{"compound": "Al₆P₅As", "space_group": "Pmm2", "method": "DFT (PBEsol)", "lowest optical phonon at the zone centre (negative if imaginary) [cm⁻¹]": 78.92}
{"compound": "ScIrGa₂", "space_group": "Cmcm", "system": "4.5 GPa", "method": "HISS", "lowest optical phonon at the zone centre (negative if imaginary) [cm⁻¹]": 69.09}
{"compound": "NbIr", "space_group": "P4/mmm", "method": "DFT (PBEsol)", "lowest optical phonon at the zone centre (negative if imaginary) [cm⁻¹]": 150.6}
{"compound": "NaGaPbO₄", "space_group": "I4̄", "method": "DFT (PBEsol)", "calculated band gap [eV]": 1.34}
{"compound": "Sr₄Pt", "space_group": "P2/m", "method": "r2SCAN meta-GGA", "lowest optical phonon at the zone centre (negative if imaginary) [cm⁻¹]": 33.13}
{"compound": "SrPdSb", "space_group": "P6₃/mmc", "method": "HSE06 hybrid DFT", "calculated band gap [eV]": 0.00}
{"compound": "Y₆SnSiC₂", "space_group": "Fm3̄m", "method": "PET-MAD-S 1.6 (machine-learned potential)", "formation energy [eV per atom]": -0.72}
{"compound": "TiV2TaSi4", "space_group": "Pmm2", "method": "r2SCAN meta-GGA", "volume [Å³ per atom]": 14.1}